DFT results

[DFT-r2SCAN] an SnS-type monolayer of PbSnSSe (Sn and S above, Pb and Se below), relaxed from a polar start (remark: not checked against measurements): metal-ion effective charge averaged over its polar off-centering = 4.3 e
[DFT-HSE06] monoclinic HfO2 (space group P21/c), Mg on Hf's site next to Zr on Hf's site, charge -1, spin 1/2, about C1 symmetry, nucleus: Hf with 7 O at 2.04 to 2.23 Å, 2.23 Å from the atom with the most spin (remark: this charge is never the stable one; the isotropic part lacks core polarization): A_iso(¹⁷⁷Hf) = -16.0 MHz, ¹⁷⁷Hf dipolar HFC A_dip (A∥ = A_iso + 2A_dip) = -0.73 MHz
[DFT-r2SCAN] amorphous InGaZnO4, O atom (bonded to 2 In, 1 Ga and 1 Zn; 3.44 Å from the defect) at an O vacancy with one H 3.4 Å away (charge -1; as H on metal; the missing O was bonded to 3 In and 1 Ga; the metals nearest to the vacant site are Ga at 1.5 Å, Zn at 1.9 Å, Ga at 2.2 Å, Zn at 3.2 Å and Ga at 3.3 Å) (remark: such values missed their lab check; a learned potential made the glass; metals trap two of the electrons, and in HSE06 such forms are almost never as stable as charge +1): oxygen-17 quadrupolar coupling C_Q = 2.02 MHz, electric field gradient asymmetry parameter = 0.62
[harmonic transition-state theory on optB88-vdW//rev-vdW-DF2] dissociation SiH₃N(CH₃)₂* → N(CH₃)₂* + SiH₃* on the Si-terminated RhSi(011) surface (MnP structure, axis setting b < a < c) precovered with 12.6 Si atoms per nm², cell cross-section 1.58 nm^2 (remark: the same calculation in rev-vdW-DF2 missed its lab check on clean surfaces' barriers; the surface itself rearranges; the search may have missed a lower arrangement of the layer; DFT didn't follow the whole path): decadic logarithm of the forward rate coefficient in s⁻¹ at 200 °C = 8.8, decadic logarithm of the forward rate coefficient in s⁻¹ at 300 °C = 9.4, decadic logarithm of the forward rate coefficient in s⁻¹ at 400 °C = 9.9, log10 of the site-normalized backward rate constant in s⁻¹ at unit coverages, 300 °C = 3.7, log10 of the probability of reaction per surface impingement from the gas at 300 °C = -1.6
[harmonic transition-state theory on optB88-vdW//rev-vdW-DF2] reaction Al(CH3)3* → Al(CH3)2* + CH3* on Al/Ni-terminated NiAl(110) precovered with 1.2 dmap per nm², 1.64 nm² cell, dmap: 1-dimethylamino-2-propoxide (remark: the same calculation in rev-vdW-DF2 missed its lab check on clean surfaces' barriers; counts from the reactant's rearranged layer; the top may be too high, as its layer is in a higher form than the reactant's; the search may have missed a lower arrangement of the layer; may be too fast, as any rise to the separated fragments isn't counted): decadic logarithm of the reactive sticking coefficient at 300 °C in the absence of blocking by the layer = -0.2
[rev-vdW-DF2] Co(iPr-amd)2 adsorbed on Si-terminated CoSi2(111) precovered with 2.0 N(CH3)2 per nm², 1.49 nm² cell, iPr-amd: N,N'-diisopropylacetamidinate: longest carbon-carbon bond length in the adsorbate = 1.54 Å, max. Co-N bond length (adsorbate) = 1.91 Å, max. C-N bond length (adsorbate) = 1.46 Å, intra-adsorbate Co–C bond length = 2.36 Å
[DFT-r2SCAN] a-In–Ga–Zn–O with cation ratio In:Ga:Zn = 1:4:1, O atom (bonded to 1 In and 2 Ga; 2.75 Å from the defect) at an O vacancy holding one H (charge +1; as H on metal; the missing O was bonded to 3 Ga; nearest metals Ga at 1.8 Å, Ga at 2.0 Å, Ga at 2.5 Å, Ga at 3.4 Å and In at 3.6 Å) (remark: not checked against measurements; a learned potential made the glass; without the cell's charged background, about 0.2 eV higher per unit of positive charge; with the core hole its sign may differ): initial-state O 1s core-level binding energy shift relative to the O average in the defect-free film = 0.35 eV, initial-state ΔBE(O 1s) vs. the same atom without the defect = 0.14 eV
[RPBE on r2SCAN geometries] Si₂N₂O, recoiling N atom, sinoite lattice with c < b < a, 3-fold Si-coordinated site, cell size 200 atoms, temperature 0 K, knock-on direction ca. 3° from antiparallel to a site-to-neighbour bond, 60° off the vector to a bonded neighbour, 14° off the c axis, N atom 2.5 Å ahead with a lateral offset of 1.1 Å, one simulation with 15.7 eV transferred to the struck atom (remark: not checked against measurements): highest potential energy of any trajectory frame, referenced to the ideal crystal = 11.57 eV
[RPBE//r2SCAN+rVV10] TiO₂-terminated tetragonal SrTiO₃ (001), originally clean, after adsorbing 7.4 HCl per square nanometre, removal of one surface atom as SrCl2(g), 1.21 nm^2 surface supercell (remark: not checked against measurements; a rebuilt layer, which a real surface needn't reach; an upper bound): removal energy of the most easily removed site found, with surface species providing any ligands = 1.99 eV
[r2SCAN molecular dynamics] initially bare cubic TaN(100), then modified (N replaced by 3 F: 2.6 per nm²), recoil ejection of F from the surface, outward normal impulse on an outermost fluorine atom bound to 1 surface tantalum atom, recoil energy 6.487 eV, one trajectory in a 0.77 nm² simulation cell at 0 K (remark: the fragment may still share charge with the slab where its flight was stopped): mag. moment on the F (atomic spheres, 6.93 fs) = 0.00 μ_B, mag. moment on the F (atomic spheres, 15.22 fs) = 0.01 μ_B, mag. moment on the F (atomic spheres, 23.66 fs) = 0.14 μ_B, mag. moment on the F (atomic spheres, 35.86 fs) = 0.33 μ_B, mag. moment on the F (atomic spheres, 49.9 fs) = 0.44 μ_B
[DFT-r2SCAN] a-GaZnO (Ga:Zn = 5:1), O atom (bonded to 2 Ga and 1 Zn; 2.07 Å from the defect) at an O vacancy (charge +2; the missing O was bonded to 3 Ga; nearest metals Ga at 1.5 Å, Ga at 2.0 Å, Ga at 2.8 Å, Ga at 3.0 Å and Ga at 3.4 Å) (remark: not checked against measurements; a learned potential made the glass; without the cell's charged background, about 0.2 eV higher per unit of positive charge; with the core hole its sign may differ): initial-state O 1s core-level binding energy shift relative to the O average in the defect-free film = -0.22 eV, initial-state ΔBE(O 1s) vs. the same atom without the defect = -0.44 eV
[r2SCAN+rVV10 with PBEsol's Born charges and ε∞] perovskite polymorph of PbTiO₃, film orientation: (110), biaxial strain: 0%, space group: P1, axes: pseudocubic with a ≤ b, single domain, temperature: 0 K, fixed strain (remark: this method missed its lab check; the cell is polar, so this may be a frozen ferroelectric's response): average static dielectric constant = 184, out-of-plane ε(0) = 80.9, static relative permittivity along the a axis = 116, b-axis static dielectric constant = 42.5, static relative permittivity along the c axis = 395
[LAK on r2SCAN geometries] amorphous In-Ga-Zn oxide (In:Ga:Zn = 1:1:2), O atom (bonded to 4 Zn; 3.57 Å from the defect) at an O vacancy with one H 3.1 Å away (charge -1; as H on metal; the missing O was bonded to 1 In, 1 Ga and 2 Zn; the metals nearest to the vacant site are In at 1.7 Å, In at 2.1 Å, Zn at 2.2 Å, Ga at 2.7 Å and Zn at 3.2 Å) (remark: such values missed their lab check; a learned potential made the glass; metals trap two of the electrons, and in HSE06 such forms are almost never as stable as charge +1; includes a lasting rearrangement of the glass): oxygen-17 quadrupolar coupling C_Q = 5.17 MHz
[PBEsol on HSE06 geometries] wurtzite GaN (space group #186), ruthenium at an interstitial site, charge +1, spin 1/2, about Cs symmetry, nucleus: Ga with 4 N at 1.93 to 1.95 Å, 3.93 Å from the atom with the most spin (remark: this charge is never the stable one; the isotropic part lacks core polarization): ⁶⁹Ga isotropic hyperfine coupling = 67.2 MHz, ⁶⁹Ga anisotropic hyperfine parameter b (A∥ = a + 2b) = 5.00 MHz
[HSE06 on r2SCAN geometries] a-GaZnO (Ga:Zn = 2:1), Zn atom (bonded to 6 O; 3.85 Å from the defect) at an O vacancy (charge +2; the missing O was bonded to 3 Ga and 1 Zn; nearest metals Ga at 2.4 Å, Ga at 2.4 Å, Ga at 2.5 Å, Zn at 2.7 Å and Zn at 3.0 Å) (remark: such values missed their lab check; a learned potential made the glass; includes a lasting rearrangement of the glass; the sign means little, as η is near 1): C_Q (e²qQ/h) of ⁶⁷Zn = 15.2 MHz
[DFT (LDA)] bilayer of MoSiGeN4 (N-Ge-N-Mo-N-Si-N from the bottom) on WSi2N4 in AbBcBbA CbBaBbC stacking, stacking written from the bottom layer up, anion sites capitalized, lattice mismatch fully accommodated by strain (remark: not checked against measurements): energy relative to the AbBcBbA BaAcAaB stacking = 39.12 meV per unit cell, interlayer gap Δz between the interfacial atomic planes = 3.097 Å, electrostatic potential difference (vacuum above minus vacuum below) = 538.3 mV, ω_shear (rigid layers) = 6.9 cm^-1, out-of-plane rigid-layer mode frequency = 21.0 cm^-1
[LAK on r2SCAN geometries] amorphous In-Ga-Zn oxide (In:Ga:Zn = 3:2:1), O atom (bonded to 1 In, 1 Ga and 1 Zn; 3.97 Å from the defect) at interstitial H (charge -1; as a hydroxyl; nearest metals Ga at 2.5 Å, In at 2.6 Å, Zn at 2.6 Å, Zn at 3.0 Å and In at 3.1 Å) (remark: such values missed their lab check; a learned potential made the glass; it may ionize in a larger cell; metals trap two of the electrons, and in HSE06 such forms are almost never as stable as charge +1; includes a lasting rearrangement of the glass): oxygen-17 quadrupolar coupling C_Q = 4.51 MHz
[ωB97M-V//r2SCAN+rVV10] fluorinated α-Al₂O₃ (0001) surface with an F coverage of 10.2 nm⁻², ligand transfer F* + Sn(acac)2 → acac* + SnF(acac), which hands acac to a top Al atom (originally bonded to 2 O and 2 F), 1.37 nm^2 surface supercell (remark: r2SCAN+rVV10 missed its lab check on barriers; a lower path may exist; a more strongly bound state lies off this path; the saddle covers only part of the step; the saddle may be that of another motion; the starting site has a lower form): maximum energy climb along the path through desorption, from any state to a later one = 1.07 eV
[PBEsol on r2SCAN geometries] RhAl (space group Pm-3m), W migration by the vacancy mechanism, on Al's site, paired with a vacancy of Al (remark: not checked against measurements): vacancy–solute binding energy, positive for attraction = 0.31 eV
[r2SCAN molecular dynamics] (100)-oriented Si slab with a 2×1 reconstruction and every dimer atom singly terminated by H, one impact of a neutral 25 eV Xe atom, normal incidence aimed 1.92 Å from one Si and 0.14 Å from another, these lying 1.2 Å and 2.5 Å below the top respectively, slab at 0 K, host's highest atom as depth zero with negative values above it (remark: one trajectory, not a mean): nearest-neighbor distance d_NN of the projectile at 63.9 fs = 2.35 Å, nearest-neighbor distance d_NN of the projectile at 68.3 fs = 2.23 Å, nearest-neighbor distance d_NN of the projectile at 162.4 fs = 3.21 Å, nearest-neighbor distance d_NN of the projectile at 279 fs = 2.77 Å, nearest-neighbor distance d_NN of the projectile at 404.4 fs = 3.10 Å, nearest-neighbor distance d_NN of the projectile at 571.6 fs = 3.11 Å
[DFT-r2SCAN] tetragonal P42/nmc Hf₀.₅Zr₀.₅O₂ with Cr substituting 12.5% of the cation sites and charge-compensating vacancies on 3.12% of the O sites, unstressed, disorder represented by a single Hf₁₄Zr₁₄Cr₄O₆₂ quasirandom cell (remark: not checked against measurements; the tetragonal cell is distorted, and is tetragonal only on average): shortest lattice parameter of the pseudocubic cell = 5.053 Å
[DFT-r2SCAN] near-interface C_Si defect in Al₂O₃/4H-SiC(0001), 4.2 Å into 4H-SiC from interface 1 (Si face, (0001), 4H-SiC/Al₂O₃), site bonded to 4 C (remark: one site in one model; shallow levels aren't counted): stable charge state q for all Fermi levels in the 4H-SiC gap = 0.00 e
[r2SCAN+rVV10 on r2SCAN geometries] Ta interstitial in a-SiO₂, charge 0 e, most stable site in each amorphous cell, cell-averaged (remark: not checked against measurements; a learned potential made the glass): E_sol vs. bulk Ta = 3.52 eV, solution energy referenced to the isolated Ta atom = -4.79 eV
[RPBE on rescaled r2SCAN geometries] additional C atom in a-Al₆₀Ti₄₀, in one cell, at the most stable site, with nearby atoms Ti 2.03, Ti 2.04, Al 2.07, Ti 2.12, Ti 2.18, Ti 2.18 Å away, without zero-point energy (remark: not checked against measurements; a learned potential made the glass): per-atom solution energy at the ground-state site, relative to diamond = -1.05 eV